compound & space group & case & theory & remark & result \\
\hline
Na$_{3}$LiC$_{2}$O$_{6}$ & P-6m2 & - & DFT (PBEsol) & - & mean electronic relative permittivity 2.326; long-wavelength refractive index (mean over directions) 1.525; birefringence (extraordinary less ordinary index) -0.155 \\
barium strontium lutetium oxide Ba$_{2}$SrLu$_{4}$O$_{9}$ & R32 & - & BEEF-vdW & - & mean electron effective mass 0.48 m_e \\
Hf$_{4}$Zr$_{4}$MoW$_{3}$Ir$_{4}$ & P-43m & - & r²SCAN-L & - & volume 17.9 Å³/atom \\
Mo$_{3}$Ge$_{2}$Si$_{4}$ & I4/mmm & - & HSE06 hybrid DFT & - & elastic constant C33 498.8 GPa; elastic constant C44 206.3 GPa; Poisson's ratio (Hill average) 0.159 \\
Cd$_{4}$SeSPo$_{2}$ & I-4 & - & WC & doubtful: it includes the strain energy of another functional's geometry & energy of mixing from Cd2SPo and Cd2SePo in the I-42d structure 0.554 meV/atom \\
indium aluminum nitride In$_{4}$AlN$_{5}$ & Cm & (010) surface plane, 5.1-Å-thick slab & r²SCAN+D3(BJ) & - & surface energy 1.87 J/m2 \\
CaSn2S3 & I4/mmm & (110) surface, 5.7 Å film & DFT (PBEsol) & - & surface energy 0.21 J/m2 \\
Sn3Ge3Si2 & Pm & Tl substituting for Sn (next to 2 Ge, 1 Si and 1 Sn), 1 in 12 & r2SCAN meta-GGA & - & lattice constant a 7.319 Å; lattice constant b 4.201 Å; lattice constant c 7.321 Å; mean distance from the doped site to its 4 nearest neighbours 2.637 Å; change in volume per atom 0.211 % \\